DFT results

## cubic Ca1 F6 Mg1 Rb2 [Fm3̄m, #225]
DFT-HSE06 results
calculated bandgap energy: 9.22 eV